Formula  Space group  System  Functional  Remark  Relaxed ΔW_sep per Cr atom (bulk-to-surface E_seg, negative if embrittling) [eV]  Relative change in relaxed work of separation with respect to the pure crystal [%]  Relaxed cleavage energy (sum over both faces) [J/m^2]
titanium nitride (TiN)  Fm-3m, #225  brittle cleavage along a (100) sheet of Cr solutes occupying Ti lattice sites, Cr sheet, 2.79 per nm² or 1 per 4 primitive cells of the plane, charge-balanced cell, separation between atomic planes 2.12 Å apart, outermost atoms Ti and N on either side  RPBE on rescaled r²SCAN geometries  not checked against measurements  -0.09  -2.0  2.00